DFT results

formula & symmetry & case & method & remark & result \\
\hline
monoclinic ordered In$_{0.5}$Ga$_{0.5}$Se$_{0.75}$Te$_{0.25}$ & Cm & (100) in-plane biaxial strain of +2%, no out-of-plane cell relaxation & DFT-LDA & doubtful: the gap is so narrow that the bands may be crossed or inverted & calculated band gap 0.13 eV \\
RbMgH2F & P4/mmm & - & WC & - & hole mass (harmonic mean over directions) 0.598 m_e; shear modulus (Hill average) 35.79 GPa; Young's modulus (Hill average) 84.05 GPa; elastic constant C11 74.59 GPa; elastic constant C12 20.67 GPa \\